Calculated properties

formula	symmetry	case	method	remark	result
a-Ga-Zn-O (cation ratio Ga:Zn = 1:1)	-	O atom (bonded to 2 Ga and 2 Zn; 3.35 Å from the defect) at an O vacancy holding one H (charge +1; as H on metal; the missing O was bonded to 2 Ga and 1 Zn; nearest metals Ga at 1.6 Å, Ga at 2.0 Å, Zn at 2.5 Å, Zn at 3.1 Å and Zn at 3.3 Å)	DFT (r2SCAN)	such values missed their lab check; a learned potential made the glass	¹⁷O quadrupole coupling C_Q (eQV_zz/h) 3.87 MHz; η (EFG) 0.51
reaction AlH3(N(CH3)3)* → AlH3* + N(CH3)3* on Al-terminated γ-TiAl(110) precovered with 6.6 I per nm²	-	1.37 nm² cell	r2SCAN+rVV10//rev-vdW-DF2	the same calculation in rev-vdW-DF2 missed its lab check on clean surfaces' barriers; the surface itself rearranges; the layer rearranges into a higher form than its reference, and a lower one may exist; may include a further rebuilding of the surface; any barrier to entering the layer is left out; no saddle, and the path may rise further; the slab's lower magnetic state isn't used	apparent activation energy along the proposed path, relative to the reactant in the gas phase -0.12 eV
α-quartz SiO2	P3221	C on O's site next to interstitial K, net spin 0 μB at charge +3 and 1 μB at charge +2	DD-r2SCAN	it has rearranged away from the named sites; the same atoms are lower as another defect; the pair isn't bound at some charges; an unsure charge correction; one vibration describes it poorly; such barriers missed their lab check, and real ones can be far lower	classical barrier to hole trapping by the defect in charge state +2, from configuration-coordinate curves 0.00 eV; Marcus activation energy for hole capture by the defect in charge state +2 0.00 eV
aqueous [Ti(C6H4O2)(OH)(H2O)4]⁺	-	pentagonal bipyramidal, singlet, ligand bound by 2 phenolic O; ligand, in any protonation state: catecholate	B3LYP-D4/C-PCM with no outer waters	-	r(Ti–O_phenolic) 1.927 Å; Ti–OH bond length 1.827 Å; distance from Ti to the nearest coordinated water oxygen 2.173 Å; longest Ti–water bond distance 2.302 Å
amorphous InGaZnO_x (In/Ga/Zn molar ratio 3/2/1)	-	Ga atom (bonded to 5 O; 3.77 Å from the defect) at interstitial H (charge -1; as H on metal; nearest metals Zn at 1.7 Å, Zn at 1.8 Å, Ga at 3.1 Å, Zn at 3.1 Å and Ga at 3.2 Å)	DFT (r2SCAN)	not checked against measurements; a learned potential made the glass; usually not the lowest form at this charge; without the cell's charged background, about 0.2 eV higher per unit of positive charge; with the core hole its sign may differ	initial-state Ga 1s core-level shift (CLS) from the mean Ga binding energy in the defect-free film -0.12 eV; initial-state gallium 1s core-electron binding energy minus that of the same atom without the defect -0.11 eV
vanadium nitride	No. 187	Au diffusing by the vacancy mechanism, on N's site, paired with a vacancy of N, rich limits set by the pure elements or spontaneous vacancies, ignoring other compounds	DFT (r2SCAN)	this method missed its lab check; an upper bound; diffusion in real samples may be far faster	activation energy of diffusion with equilibrium vacancies, V-rich 3.69 eV; activation energy of diffusion with equilibrium vacancies, N-rich 6.40 eV
Ir(111) with no preadsorbed species	-	band of the symmetric Ir-N stretch of NH2 bonded to two Ir (2 modes per cell) at the reacting site after the step N2H4 → NH2* + NH2* (N2H4 dissociates at its N-N bond), 1.0 nm² cell	rev-vdW-DF2	such values missed their lab check in r2SCAN+rVV10; the product may have lower forms	harmonic vibrational frequency (intensity-weighted average) 531 cm-1
N_1 on clean RuAl(110)	-	-	rev-vdW-DF2	the same calculation in r2SCAN+rVV10 missed its lab check on barriers	ΔE<sub>hop</sub>, easy direction 1.183 eV
H_fcc/Ru(0001) at θ_H = 1	-	Cl atom (bonded to P; one of 3 alike) of intact adsorbed PCl3, coverage 0.99 per nm²	RPBE ΔSCF on r2SCAN+rVV10 geometries	not checked against measurements	ΔBE(Cl 2p3/2) vs. Cl bonded to P in PCl<sub>3</sub>(g) (adsorbate-free surface work function Φ added) -2.14 eV
antipolar orthorhombic (Pbca) ZrO2 with S on 3.12% of the anion sites	-	stress-free, Zr32O62S2 cell	DFT (r2SCAN)	not checked against measurements	calculated bandgap (counting any defect levels) 3.50 eV
quartz-type germanium dioxide	-	S-for-O substitution, net spin 1 μB at charge +1 and 0 μB at charge 0	DFT (r2SCAN)	the same atoms are lower as another defect	mass-weighted atomic displacement between the relaxed +1 and 0 charge states 2.33 amu^½ Å; maximum displacement of any atom between the q = +1 and q = 0 geometries 0.14 Å
β-Ga2O3 (C2/m) with Nb on 1.67% of the Ga sites (6.3×10²⁰ cm⁻³)	-	periodic array of neutral dopants, site beside 6 O, at the undoped r2SCAN lattice, site symmetry m, no spin-orbit coupling	LAK on r2SCAN geometries	not checked against measurements; one dopant per cell can't show mixed charge states; dopant states pin the Fermi level, so the carrier count is an estimate	number of conduction-band electrons per donor 0.74
ordered Hf<sub>0.5</sub>Zr<sub>0.5</sub>O<sub>2</sub>	No. 7	Au-for-Hf substitution, polar orthorhombic phase, Hf and Zr in alternate (001) planes, charge -2, spin 1/2, about C1 symmetry, nucleus: Au with 4 O at 2.09 to 2.24 Å, part of the defect and with the most spin	DD-PBE0 on HSE06 geometries	-	atomic spin population (Voronoi partitioning) 0.554 electrons
hydroxylated anatase TiO2(001), with 4.7 terminal OH per nm²	-	Hf atom (bonded to 4 N, and to 2 O of the surface) of intact adsorbed Hf(NMe2)4, coverage 0.78 per nm²	r2SCAN+rVV10	the real surface's full reconstruction is left out; at best metastable, as a reacted form is lower	distance from Hf to its nearest bonded N neighbour 2.05 Å; length of the longest hafnium–nitrogen bond 2.36 Å; shortest Hf–O bond length to the surface 2.22 Å; d<sub>max</sub>(Hf–O) to the surface 2.26 Å; vertical position with respect to the top non-H surface atom prior to adsorption 0.6 Å
R-3c α-Ga<sub>2</sub>O<sub>3</sub> with 1.56% Mo_Ga (Mo concentration 6.5×10²⁰ cm⁻³)	-	periodic array of neutral dopants, at the undoped r2SCAN lattice, no spin-orbit coupling	LAK on r2SCAN geometries	not checked against measurements	atom-projected weight of Mo at the conduction band edge E<sub>C</sub> 0.3 %; CB edge exchange splitting (minority spin minus majority spin) 0.013 eV
a-In-Ga-O (cation ratio In:Ga = 1:2)	-	O atom (bonded to 3 In and 1 Ga at 2.07 to 2.25 Å), defect-free, quenched sample 3	DFT (r2SCAN)	such values missed their lab check; a learned potential made the glass	¹⁷O quadrupole coupling C_Q (eQV_zz/h) 2.07 MHz; η (EFG) 0.78